We ran r2SCAN+rVV10 on Hf$_{0.5}$Zr$_{0.5}$O$_{2}$ (Pca2₁) doped with Ge at 6.25% of the cation sublattice ((111) film at +1% biaxial strain, one quasi-random Hf15Zr15Ge2O64 cell) and found that its effective coordination number of Ge is 5.6, its mean bond length of Ge is 1.923 Å, its effective coordination number of Hf is 6.4, its mean bond length of Hf is 2.120 Å, its effective coordination number of Zr is 6.5 and its mean bond length of Zr is 2.141 Å.